DFT results

With LAK ΔSCF on r2SCAN geometries, we obtain for a Zn atom (neighbours O at 1.94, 1.99, 2.01 and 2.41 Å; H at 1.63 Å; nearest metal In at 2.95 Å; 1.63 Å from the defect) at an O vacancy with one H 2.6 Å away (charge -1; as H on metal; the missing O was bonded to 2 In and 1 Zn; the metals nearest to the vacant site are Zn at 1.7 Å, In at 1.7 Å, In at 1.9 Å, In at 3.2 Å and Zn at 3.7 Å) in a-InZnO (In:Zn = 1:2) (remark: not checked against measurements; a learned potential made the glass; metals trap two of the electrons, and in HSE06 such forms are almost never as stable as charge +1; without the cell's charged background, about 0.2 eV higher per unit of positive charge) a Zn 2p core-level binding energy shift relative to the Zn average in the defect-free film of -0.02 eV.